Simulation summary

Formula; Case; Method; Remark; Formation energy change ΔE_form for a -1.5% hydrostatic change in cell volume [meV]; Formation energy change ΔE_form for a +1.5% hydrostatic change in cell volume [meV]; Strain-induced change in formation energy, (001) biaxial strain of -2% [meV]; Strain-induced change in formation energy, (001) biaxial strain of +2% [meV]; Strain-induced shift in formation energy, uniaxial stress along [100], ε = -1% [meV]; Strain-induced shift in formation energy, uniaxial stress along [100], ε = +1% [meV]
hexagonal close-packed elemental ruthenium; substitutional Ir atom (IrRu); GGA-PBEsol; this method missed its lab check; 23; -20; 43; -28; 7; -6